corundum (Al2O3), defect pair of germanium replacing aluminum and a hydrogen interstitial defect (Ge_Al–H_i), charge state 0, C3 symmetry
functional: PBEsol at r2SCAN's lattice
bond length H-Ge (at the defect): 1.507 Å

α-Ge, hydrogen interstitial defect (H_i), experimental lattice constants, q = -1, C_3v point group
functional: RPBE
remark: the cell may be too small
bond length H-Ge (at the defect, 64-site cell, one k-point): 1.668 Å